Simulation summary

| Compound | System | Method | Remark | Result |
|---|---|---|---|---|
| thermal ALD of Co on Co(0001) from Co(tmeda)Cl2, then HCHO | doses: 10 Pa for 2 s then 100 Pa for 10 s, with 5 s purges, tmeda: tetramethylethylenediamine | a mean-field microkinetic model on optB88-vdW//rev-vdW-DF2 (worse than guessing on published processes) | this model missed its lab check; the model has no sink for the precursor's carbon, so any that stays limits growth; saturation is unsure, as dense layers rebuild the surface; no growth of Co, with solid C favoured; that may be false, as this functional puts deposition too far uphill | net Co growth per cycle at 100 °C 0.00 atoms/nm²; net Co growth per cycle at 200 °C 0.00 atoms/nm² |
| thermally activated (plasma-free) ALD of CoSi2 on CoSi2(111) with Si termination, half-cycles in the order CoH(PF3)4, SiH4 | doses: 10 Pa for 2 s then 100 Pa for 10 s, with 5 s purges | a mean-field microkinetic model on r²SCAN+rVV10//rev-vdW-DF2 (worse than guessing on published processes) | this model missed its lab check; growth from the precursor alone may be false; no growth of CoSi2, with solid SiP favoured; that may be false, as this functional puts deposition too far uphill; not yet steady | net Co growth per cycle at 400 °C 0.00 atoms/nm²; net Si growth per cycle at 400 °C 0.00 atoms/nm² |